Simulation summary

DFT (LDA) gives Na₃As (sodium arsenide) (P6₃/mmc, no. 194) (constrained to the Na₃Sb lattice) a lowest optical phonon frequency at Γ (imaginary shown as negative) of 53.78 1/cm.
DFT-PBE gives Al3 As2 P1 (I4̄m2, no. 119) (remark: doubtful) an effective mass of electrons of 0.33 m0.
DFT-r2SCAN gives Cr1 Mn1 Na2 O4 (C2/c, no. 15) a net magnetic moment μ of 0.00 μB/atom.
DFT-PBE gives Hf3TiO8 (P-43m) (remark: doubtful) a hole effective mass (harmonic mean over directions) of 2.401 m0.
SevenNet-l3i5 (machine-learned potential) gives MgScAlO4 (R3m) (-1.6% uniaxial strain along [11-20]) an elastic strain energy of 1.633 meV per atom and a σ_uniaxial (tensile > 0) of -2.992 GPa.
DFT-r2SCAN predicts that C3 Ge2 Si5 (Imm2, no. 44) ((001) in-plane biaxial strain of +3%) (remark: doubtful) has an elastic strain energy of 16.48 meV per atom.
PET-OMat-S (machine-learned potential) predicts that Co1 Ni2 Pd1 (I4̄m2, no. 119) (remark: without LO-TO splitting) has a highest optical phonon frequency at Γ of 251 1/cm.
r2SCAN+rVV10 gives Hf1 S3 Se1 Zr1 (P3m1, no. 156) (remark: without LO-TO splitting) a highest optical phonon frequency at Γ of 336 1/cm.